Calculated properties

[scalar-relativistic r2SCAN] isolated As⁰–Kr⁰ atom pair, lowest potential curve found, separated-atom asymptote set to zero (remark: not checked against measurements): potential energy of interaction with the atoms 3.5 Å apart = 0.046 eV, potential energy of interaction with the atoms 3.75 Å apart = 0.012 eV
[transition-state theory on r2SCAN+rVV10] clean Mo(110), reaction [C4H7O]* + Mo(NtBu)2(NMe2)2 → NMe2* + [C4H7O]Mo(NtBu)2(NMe2)* (Mo(NtBu)2(NMe2)2 = bis(tert-butylimido)bis(dimethylamido)molybdenum) at a full inhibitor layer of butanal (bound by butanal → C4H7O* + ½ H2; 5.9 per nm²), less one molecule per cell,, 1.54 nm² supercell, gas pressure 10 Pa (remark: not checked against measurements; from a constrained structure, not a true saddle; the final products' energy is unknown; with estimated vibrations): log10 of the site-normalised net rate (s⁻¹) at 150 °C, parallel reactions not considered = -65.6, log10 of the site-normalised net rate (s⁻¹) at 250 °C, parallel reactions not considered = -54.3, log10 of the site-normalised net rate (s⁻¹) at 350 °C, parallel reactions not considered = -46.6
[HSE06 at r2SCAN's lattice] calcium difluoride (CaF2) [Fm-3m, #225], hydrogen-oxygen pair (H_i–O_F), charge 0, C3v symmetry, local vibrational mode: the 2nd highest of 2, a bend or wag of H across its bond to O, 2-fold degenerate: vibrational frequency in the harmonic approximation = 797 1/cm
[B3LYP-D4/C-PCM with no outer waters] [Al(C6H5O3)(H2O)4]²⁺ in aqueous solution, octahedral, singlet, ligand bound by 1 carbonyl O and 1 phenolic O; ligand, in any protonation state: maltolate: highest harmonic vibrational frequency = 3806 1/cm
[a collision-limit estimate on r2SCAN-D4//PBE0-D3(BJ)] the gas-phase reaction [GaMeCl2]2 → 2 GaMeCl2 (remark: not checked against measurements): log10 of an upper bound on the high-pressure rate constant in s⁻¹ at 200 °C = 7.7, log10 of an upper bound on the high-pressure rate constant in s⁻¹ at 300 °C = 9.7, log10 of an upper bound on the high-pressure rate constant in s⁻¹ at 400 °C = 11.1
[ωB97M-V/SMD//B3LYP-D4] HF attack with Si–N bond breaking at the Si(OH)2-NH site of a Si(OH)2NH(SiH2NH) ring cluster representing silicon nitride in aqueous medium, reactants plus 3 explicit H2O, etchant conc. 1 M, direct non-adduct route (remark: this method missed its lab check): ΔG of the reactant complex vs. separated reactants (25 °C) = 9.6 kJ/mol, Gibbs free energy of the transition state (Si–F formation, Si–N cleavage) relative to the separated reactants at 25 °C = 20.8 kJ/mol, relative Gibbs energy of the post-reaction complex (25 °C, separated reactants as zero) = -107.0 kJ/mol
[r2SCAN] Rh (fcc) sigma-3 (111)[1-10] symmetric tilt grain boundary containing Ru, 1 solute atom per 0.75 nm² (remark: not checked against measurements; the host has moments that may be an artifact): surface binding energy of the solute relative to a substitutional site in bulk Rh, negative for binding, for the site inherited from the cleaved boundary = 0.29 eV
[HISS] oxygen interstitial close to the amorphous Al2O3/amorphous InGaZn4O7 interface, 5.4 Å from interface 2 in a-Al2O3, bonded to 1 O for q = +2 and to 4 Al for q = -2, EF at the VBM of a-InGaZn4O7, relative to O2 molecules (remark: one site in one model; not converged with the cell's size; its depth differs with its charge; not checked against measurements): E^f (q = -2) = 5.69 eV
[RPBE//rev-vdW-DF2] dissociation of adsorbed NiCl into adsorbed Ni and Cl on Si-terminated NiSi2(111): reaction barrier measured from the adsorbed reactant = 1.03 eV
[scalar-relativistic PBE0] an isolated pair of neutral Tc and Rh atoms, lowest electronic state found, spin-unrestricted (remark: unlike r2SCAN's): N↑ − N↓ at 1.3 Å separation = 0.00, N↑ − N↓ at 1.8 Å separation = 2
[HSE06 on r2SCAN geometries] a-InZnO (In:Zn = 1:3), Zn atom (neighbours O at 1.79, 1.92 and 1.98 Å; nearest metal Zn at 2.58 Å; 2.53 Å from the defect) at an O vacancy (charge +2; the missing O was bonded to 4 Zn; nearest metals Zn at 2.4 Å, Zn at 2.5 Å, Zn at 2.5 Å, Zn at 2.6 Å and Zn at 2.8 Å) (remark: such values missed their lab check; a learned potential made the glass): electric quadrupole interaction constant C_Q(⁶⁷Zn) = 51.2 MHz, quadrupolar asymmetry parameter ηQ = 0.80
[r2SCAN] Σ9 (552)/(-1-12)[1-10] asymmetric tilt grain boundary in bcc Nb (remark: not checked against measurements): ideal work of separation = 3.87 J/m²
[r2SCAN+rVV10] W_Si in free-standing monolayer WSi2N4 (remark: such values missed their lab check): trap level Et − Ev (+/0) = 0.21 eV, trap depth Ec − Et (+/0) = 2.04 eV, (+1/0) transition level referenced to vacuum = -5.01 eV, trap level Et − Ev (0/−) = 1.87 eV, trap depth Ec − Et (0/−) = 0.37 eV, (0/-1) transition level referenced to vacuum = -3.34 eV
[ωB97M(2) with measured sublimation enthalpies and rev-vdW-DF2's formation energy of the solid] reaction 31 NiCp2(g) + 6 Si2Cl6(g) + 49 H2(g) → Ni31Si12(s) + 62 CpH(g) + 36 HCl(g) (remark: the same calculation in ωB97M-V missed its lab check): enthalpy of reaction at 298 K = 9.87 eV
[LAK on r2SCAN geometries] reduced-density amorphous InGaZnO4 (ρ = 4.75 g cm⁻³), In atom (bonded to 6 O; 3.85 Å from the defect) at interstitial H (charge -1; as H on metal; nearest metals In at 1.7 Å, Zn at 3.2 Å, Ga at 3.4 Å, Ga at 3.7 Å and Zn at 3.8 Å) (remark: such values missed their lab check, which had only other elements; a learned potential made the glass; usually not the lowest form at this charge): C_Q (e²qQ/h) of ¹¹⁵In = 380 MHz
[HSE06] wurtzite Al0.75Sc0.25N containing 2.08 at.% lanthanum relative to total cations, cell and ions relaxed to zero stress, single Al35Sc12LaN48 SQS cell (remark: the same calculation in r2SCAN+rVV10 missed its lab check): high-frequency dielectric constant perpendicular to the c axis = 4.71, ion-clamped dielectric constant parallel to c = 4.87
[r2SCAN with a full core hole] non-crystalline In–Ga–Zn oxide with [In]:[Ga]:[Zn] = 3:1:1, O atom (of those within 4 Å) whose 1s level changes most at an O vacancy (charge 0) (remark: such values missed their lab check; a learned potential made the glass; some sites may ionize in a larger cell; some sites include a lasting rearrangement of the glass): O K-edge absorption centroid shift relative to the same atom without the defect, averaged over 16 sites = -0.08 eV, shift in the centre of gravity of the O K-edge absorption with respect to the same atom in the absence of the defect, minimum across 16 sites = -0.64 eV, maximum signed shift among 16 sites of the O K-edge NEXAFS centroid from that of the same atom in the defect-free cell = 0.29 eV, SD (1σ) of the shift in O K-edge XANES centroid energy over 16 sites = 0.25 eV, shift of the centroid of the O K-edge absorption (relative to the same atom without the defect, mean over the 3 sites where it's bonded to 3 In) = -0.16 eV, 3-site average of the K-edge NEXAFS centroid shift for O bonded to 3 In and 1 Ga, with respect to the same atom in the defect-free cell = -0.31 eV
[r2SCAN+rVV10] bare Ru(0001), (2,4-dimethylpentadienyl)(ethylcyclopentadienyl)ruthenium adsorbed, 1.01 nm² cell (remark: crowded by its periodic images; the adsorbed molecule has a nearly broken bond): μ_cell(after adsorption) − μ_cell(before adsorption), positive for the positive end outward = 0.94 e Å, Φ(with adsorbate) − Φ(without adsorbate) = -1.72 eV, ΔZPE for adsorption = -0.26 eV, harmonic-limit adsorption entropy at 250 °C, 1 bar = -221 J/(mol K)
[binary-encounter-Bethe (BEB) theory on Hartree-Fock orbitals with an ωB97M-V threshold] gaseous ZnMe(O2CH), name: (formato)(methyl)zinc (remark: not checked against measurements): maximum total ionisation cross section by electron impact = 9.76 Å², electron energy at the peak of the ionisation cross section = 92 eV
[ωB97M-V/SMD//B3LYP-D4] second transition state in the aqueous cleavage of the Si-H bond of Si(GeH3)(SiH3)2-H (a cluster model of SiGe) by OH⁻, 3 further explicit waters, etchant at 1 mol/L, associative path; at this point: Si-H breaks and H transfer: Wiberg bond index of the Si–H bond to the leaving group = 0.13, partial charge on the central Si from IAO population analysis = 0.51 e, q_IAO(leaving H) = -0.52 e
[harmonic transition-state theory on RPBE//rev-vdW-DF2] surface decomposition of Al(CH3)ClI* to Al(CH3)Cl* + I* on the Al termination of Al3Ta(110): log10 of the forward rate constant in s⁻¹ at 200 °C = 9.7, log10 of the forward rate constant in s⁻¹ at 300 °C = 10.2, log10 of the forward rate constant in s⁻¹ at 400 °C = 10.6, log10 of the reverse rate constant in s⁻¹ at 300 °C, per site at unit coverages = 11.2, reactive sticking coefficient at 300 °C (log10) = 0.0
[rev-vdW-DF2] (101) face of α-cristobalite SiO2 bearing 2.4 –OSi(CH3)3 and 2.4 –OH groups per square nanometer, band of the symmetric Si-C stretch of CH3 bonded to Si (mixed with the motion of the slab's own bonds; 4 modes per cell), cell area 1.6 nm² (remark: one of several forms of this termination): mean bond distance of the stretching bonds = 1.871 Å
[r2SCAN+rVV10] rock salt AlN with Ge on 12.5% of the cation sites and compensating vacancies on 4.17% of the cation sites, stress-free, one quasi-random Al40Ge6N48 cell: effective coordination number of aluminum = 5.9, average bond length lav of Al = 2.019 Å, effective coordination number of germanium = 5.9, average bond length lav of Ge = 1.995 Å, effective coordination number of nitrogen = 5.7, average bond length lav of N = 2.016 Å
[r2SCAN with half a core hole] amorphous In-Ga-Zn oxide (In:Ga:Zn = 5:1:3), O atom (neighbours Ga at 1.89 Å (which has 4 O), Zn at 2.02 Å (4 O), In at 2.24 Å (6 O), In at 2.42 Å (5 O); 2.7 Å from the defect) at an O vacancy (charge 0; the missing O was bonded to 4 In; nearest metals In at 1.7 Å, In at 1.9 Å, In at 2.1 Å, In at 2.6 Å and Zn at 3.2 Å), 1 eV broadening, energy scale calibrated to ZnO's measured peak (remark: not checked against measurements; a learned potential made the glass; it may ionize in a larger cell): maximum cross-section σ_max of the 1st of 2 O K-edge absorption peaks = 0.98 Mb, O K-edge absorption cross section at the 2nd of 2 peaks = 1.08 Mb
[r2SCAN+rVV10] hydroxylated monoclinic ZrO2(-111), with 4.5 bridging OH per nm², reaction [C2H3O2]* + Hf(NMe2)4 → NMe2* + [C2H3O2]Hf(NMe2)3* (Hf(NMe2)4 = tetrakis(dimethylamido)hafnium) at a full inhibitor layer of acetic acid (bound by AcOH + OH* → C2H3O2* + H2O; 4.5 per nm²), less one molecule per cell,, 1.33 nm² cell (remark: not checked against measurements; an unconfirmed saddle): apparent activation energy relative to the separated reactants = 0.12 eV, transition-state energy relative to the adsorbed state = 1.21 eV
[HSE06 ΔSCF on r2SCAN+rVV10 geometries] gaseous hexafluoroacetylacetone (enol) (Hhfac), C atom (bonded to O and 2 C; C-O 1.31 Å, C-C 1.36 to 1.52 Å), molecule in vacuo: C 1s XPS binding energy on the vacuum scale with single-line experimental calibration = 294.48 eV, C 1s core-level shift with respect to C bound to 4 H atoms in gaseous CH4 = 3.64 eV
[r2SCAN+rVV10//rev-vdW-DF2] CH2NCH* → CH2NC* + H* on the Ni/Si-terminated NiSi(010) surface (lattice parameters b < a < c) (remark: the same calculation in rev-vdW-DF2 missed its lab check): reaction barrier measured from the adsorbed reactant = 1.22 eV
[r2SCAN on HSE06 geometries] cubic diamond (carbon), vacancy-boron pair (V_C–B_C), net charge 0, electron spin 1/2, roughly Cs local symmetry (remark: may be spin-contaminated): total spin population on the B atoms = -0.02 electrons, total spin population on the C atoms = 1.02 electrons
[HSE06+rVV10 on r2SCAN+rVV10 geometries] single Co atom on freestanding 1H-WSe2 monolayer with one Se vacancy in the top Se layer (remark: not checked against measurements): permeation barrier through the sheet from the upper side, relative to the adsorption site where the atom lands = 3.25 eV, energy barrier for penetration through the sheet from below, measured from the landing site = 1.37 eV
[B2GP-PLYP-D3(BJ)//ωB97X-D3(BJ)] reaction AlCl3(g) → AlCl2(g) + Cl(g) (remark: not checked against measurements): dissociation energy at 0 K = 4.88 eV
[r2SCAN with half a core hole] non-crystalline In–Ga–Zn oxide with [In]:[Ga]:[Zn] = 1:1:2, O atom (neighbours Zn at 1.94 Å (which has 4 O), In at 2.13 Å (5 O), In at 2.27 Å (4 O), In at 2.38 Å (5 O); 3.78 Å from the defect) at an O vacancy (charge 0; the missing O was bonded to 2 In and 1 Ga; nearest metals In at 2.0 Å, In at 2.4 Å, Ga at 2.6 Å, Zn at 3.1 Å and In at 3.8 Å), broadening = 1 eV, energy calibrated to expt. ZnO peak (remark: not checked against measurements; a learned potential made the glass): maximum cross-section σ_max of the 1st of 4 O K-edge absorption peaks = 0.93 Mb, O K-edge absorption cross section at the 2nd of 4 peaks = 0.80 Mb, O K-edge absorption cross section at the 3rd of 4 peaks = 1.03 Mb, absolute height of the 4th of 4 oxygen K-edge XAS peaks = 0.39 Mb
[HSE06] monoclinic hafnium(IV) oxide, tungsten-for-hafnium substitution (W_Hf), charge +1, spin 1/2, about C1 symmetry, nucleus: W with 7 O at 1.91 to 2.21 Å, part of the defect and with the most spin (remark: transition-metal guests' couplings missed their lab check; much of the isotropic part may be the PAW potential's error; the PAW potential made test molecules' isotropic parts too large; the orbital term is left out, and may be large; the isotropic part lacks core polarization; in a test radical the isotropic part was over 25% off the all-electron value): isotropic hyperfine parameter a for ¹⁸³W = -175 MHz